First-principles data

Calculations on the gas-phase dissociation BMeI2 → BMeI + I with B2GP-PLYP-D3(BJ)//ωB97X-D3(BJ) (remark: not checked against measurements) yield a bond dissociation energy (BDE) at 0 K of 3.49 eV. With PBE0-D3(BJ)//ωB97X-D3(BJ), we obtain for the gas-phase dissociation BiOF → BiO + F (remark: not checked against measurements) a bond dissociation energy (BDE) at 0 K of 3.83 eV. Calculations on the gas-phase dissociation WOCl2 → WOCl + Cl with r2SCAN-D4//ωB97X-D3(BJ) (remark: not checked against measurements; a ground state's spin is unsure) yield a bond dissociation energy (BDE) at 0 K of 4.73 eV. Calculations on the gas-phase dissociation ZrCl3(NMe2) → ZrCl3 + NMe2 with PBE0-D3(BJ)//ωB97X-D3(BJ) (remark: not checked against measurements) yield a bond dissociation energy (BDE) at 0 K of 3.76 eV. With PBE0-D3(BJ)//ωB97X-D3(BJ), we obtain for the gas-phase dissociation GeH2(AsH3) → GeH(AsH3) + H (remark: not checked against measurements) a bond dissociation energy (BDE) at 0 K of 2.82 eV. With PBE0-D3(BJ)//ωB97X-D3(BJ), we obtain for the gas-phase dissociation SnCl3(NEtMe) → SnCl3 + NEtMe (remark: not checked against measurements) a bond dissociation energy (BDE) at 0 K of 2.34 eV. Calculations on Cl atom loss from gaseous MoHCl to form MoH with PBE0-D3(BJ)//ωB97X-D3(BJ) (remark: not checked against measurements) yield a bond dissociation energy (BDE) at 0 K of 3.85 eV. Calculations on SnCl4(PH3)(g) dissociating to SnCl4(g) and PH3(g) with PBE0-D3(BJ)//ωB97X-D3(BJ) (remark: not checked against measurements) yield a bond dissociation energy (BDE) at 0 K of 0.16 eV. Calculations on the gas-phase dissociation guan → (CH3)2NC(N)NCH(CH3)2 + iPr (parent molecule: the neutral radical of the N,N'-diisopropyl-2-dimethylamidoguanidinato ligand) with PBE0-D3(BJ)//ωB97X-D3(BJ) (remark: not checked against measurements) yield a bond dissociation energy (BDE) at 0 K of 2.94 eV. Calculations on the gas-phase dissociation SiMe3(tBu) → SiMe2(tBu) + CH3 with ωB97M-V//ωB97X-D3(BJ) (remark: not checked against measurements) yield a bond dissociation energy (BDE) at 0 K of 4.03 eV. Calculations on F atom loss from gaseous SeO2F2 to form SeO2F with PBE0-D3(BJ)//ωB97X-D3(BJ) (remark: not checked against measurements) yield a bond dissociation energy (BDE) at 0 K of 3.23 eV. Calculations on the gas-phase dissociation Pd(allyl)(OH) → Pd(OH) + allyl with CCSD(T)//ωB97X-D3(BJ) (remark: not checked against measurements) yield a bond dissociation energy (BDE) at 0 K of 3.05 eV. With PBE0-D3(BJ)//ωB97X-D3(BJ), we obtain for the gas-phase dissociation CF3OCF=CF2 → CF2CFO + CF3 (parent molecule: perfluoro(methyl vinyl ether)) (remark: not checked against measurements) a bond dissociation energy (BDE) at 0 K of 2.15 eV. With PBE0-D3(BJ)//ωB97X-D3(BJ), we obtain for Cl atom loss from gaseous WCl3(OH) to form WCl2(OH) (remark: not checked against measurements) a bond dissociation energy (BDE) at 0 K of 3.77 eV. With PBE0-D3(BJ)//ωB97X-D3(BJ), we obtain for the reaction Ga(OH)(g) → Ga(g) + OH(g) (remark: not checked against measurements) a bond dissociation energy (BDE) at 0 K of 4.54 eV. With ωB97M-V//ωB97X-D3(BJ), we obtain for the reaction Cr(OH)(g) → Cr(g) + OH(g) (remark: not checked against measurements) a bond dissociation energy (BDE) at 0 K of 3.65 eV. Calculations on the gas-phase dissociation GaCpMe → GaMe + Cp with ωB97M-V//ωB97X-D3(BJ) (remark: not checked against measurements) yield a bond dissociation energy (BDE) at 0 K of 1.17 eV. Calculations on H atom loss from gaseous GeH2(OH)2 to form GeH(OH)2 with ωB97M-V//ωB97X-D3(BJ) (remark: not checked against measurements) yield a bond dissociation energy (BDE) at 0 K of 3.46 eV. Calculations on O atom loss from gaseous PtO2 to form PtO with ωB97M-V//ωB97X-D3(BJ) (remark: not checked against measurements; unsure, as CCSD(T) disagrees) yield a bond dissociation energy (BDE) at 0 K of 4.34 eV. With r2SCAN-D4//ωB97X-D3(BJ), we obtain for the gas-phase dissociation SnCl2(OMe) → SnCl2 + OCH3 (remark: not checked against measurements) a bond dissociation energy (BDE) at 0 K of 1.32 eV. Calculations on the gas-phase dissociation Rh(C5Me5)(cod) → Rh(cod) + C5Me5 (cod: 1,5-cyclooctadiene) with B2GP-PLYP-D3(BJ)//ωB97X-D3(BJ) (remark: not checked against measurements) yield a bond dissociation energy (BDE) at 0 K of 4.46 eV. Calculations on the gas-phase dissociation HfCl3(SMe) → HfCl2(SMe) + Cl with r2SCAN-D4//ωB97X-D3(BJ) (remark: not checked against measurements) yield a bond dissociation energy (BDE) at 0 K of 5.32 eV. Calculations on the gas-phase dissociation TaO(OMe) → TaO + OCH3 with r2SCAN-D4//ωB97X-D3(BJ) (remark: not checked against measurements) yield a bond dissociation energy (BDE) at 0 K of 4.63 eV. With r2SCAN-D4//ωB97X-D3(BJ), we obtain for the gas-phase dissociation GaMe(iBu) → GaMe + iBu (remark: not checked against measurements) a bond dissociation energy (BDE) at 0 K of 1.29 eV.